{"compound": "tetragonal RuIrO₄(110) surface", "space_group": "I4₁md", "system": "4.5 Å slab", "method": "MACE-MPA-0 (machine-learned potential)", "surface energy [J/m2]": 1.54}
{"compound": "Rb2K2CdP2", "space_group": "R-3m", "system": "(11-20) surface, 11.6 Å film", "method": "HSE", "surface energy [J/m2]": 0.24}
{"compound": "tetragonal Np₂Ni₂In(100) surface", "space_group": "P4/mbm", "system": "10.5 Å slab", "method": "HSEsol", "remark": "not the ground state; doubtful: it includes the strain energy of another functional's geometry", "surface energy [J/m2]": 1.28}
{"compound": "tetragonal TaPt(110) surface", "space_group": "P4/mmm", "system": "5.9 Å slab", "method": "HSE", "remark": "doubtful: it includes the strain energy of another functional's geometry", "surface energy [J/m2]": 2.77}
{"compound": "monoclinic MgCdSeTe(010) surface", "space_group": "Cc", "system": "4.4 Å slab", "method": "r²SCAN", "surface energy [J/m2]": 0.30}
{"compound": "monoclinic Cd₄HgO₅(100) surface", "space_group": "C2/m", "system": "19.3 Å slab", "method": "DFT-LDA", "remark": "doubtful: it includes the strain energy of another functional's geometry", "surface energy [J/m2]": 1.51}
{"compound": "tetragonal Co₂Cu₂Al(001) surface", "space_group": "I4/mmm", "system": "21.3 Å slab", "method": "SevenNet-l3i5 (machine-learned potential)", "surface energy [J/m2]": 1.05}
{"compound": "trigonal RhAuSn₂(112̄0) surface", "space_group": "P3̄m1", "system": "10.4 Å slab", "method": "HSE", "remark": "doubtful: it includes the strain energy of another functional's geometry", "surface energy [J/m2]": 1.06}